{"compound": "Nb₃GeS₄O", "space_group": "P6̄m2", "method": "DFT-PBE", "volume [Å³/atom]": 19.3}